Calculated properties

1. La2AgZn3Sn4 [P-4m2]: r²SCAN bare Drude plasma energy 4.15 eV, unscreened plasma energy (minimum over polarisation directions) 1.60 eV, ħω of the lowest plasmon 12.52 eV, Q_LSP (−ε′/ε″) at 633 nm 0.06, percentage of solar radiation absorbed by an opaque slab 38 %, daylight transmittance of a 10 nm film 18 %
2. Rb3La2BiSe6 [C2/m]: r2SCAN+rVV10 nearest-neighbour bond length d(Bi–Se) 2.98 Å, nearest-neighbour bond length d(La–Se) 3.02 Å, nearest-neighbour bond length d(Rb–Se) 3.43 Å
3. ZrV2O7 [Pa-3]: HSE06 calculated lowest direct bandgap 4.08 eV, calculated band-gap energy (incl. SOC) 4.05 eV [experiment: optical gap 2.05 eV (ceramic, 298 K, UV-vis absorption)]
4. Rb5SiAs3 [Pnma]: r2SCAN+rVV10 shifted to the HSE06 gap n_a(589 nm) 3.15, refractive index at 589 nm for light polarized along b 2.27, RI at 589 nm (along c) 3.39
5. CaAu2Si [Cmcm]: r²SCAN average QTAIM atomic volume of Ca 13.1 Å³, average QTAIM atomic volume of Au 24.6 Å³, average QTAIM atomic volume of Si 15.1 Å³
6. CaY2Si6 [P6/mmm]: r²SCAN volume per atom 19.4 Å³/atom
7. PdCr6S8 [R-3]: r²SCAN first-order pressure coefficient of the electronic gap -2.8 meV/GPa, calculated band gap volume deformation potential 0.14 eV, calculated change in the smallest direct energy gap per unit volumetric strain -0.29 eV, logarithmic volume derivative of the magnetic moment 0.61, bulk modulus B 49.2 GPa
8. CsTcO4 [Pnma]: r2SCAN+SOC SOC-induced valence-band spin splitting 0.00 meV, VB spin-splitting coefficient α 0.00 eV Å, conduction-band spin splitting 0.00 meV, linear spin-splitting coefficient of the conduction band 0.00 eV Å
9. CaCuBi [P63/mmc]: r2SCAN+rVV10 Bi quadrupolar asymmetry parameter η_Q 0.00, magnitude of C_Q(Bi) 147 MHz, highest pure quadrupole resonance frequency of bismuth 24.5 MHz
10. GeSb3Te6 [P21/m]: r2SCAN+rVV10 formation energy per atom -0.05 eV atom⁻¹
11. Sr2Zn4In3Ge [P-4m2]: r²SCAN spectral position of the reflectivity minimum 450 nm, reflectivity at the dip wavelength 51 %
12. Na4LiCe3O8 [R-3m]: r2SCAN+U n(Ce 5d) per atom summed over filled states 1.4, occupied Ce 5d band centre relative to E_F -4.40 eV, n(Ce 4f) per atom summed over filled states 0.9, occupied Ce 4f band centre relative to E_F -2.12 eV, n(O 2p) per atom summed over filled states 4.9, occupied O 2p band centre relative to E_F -3.63 eV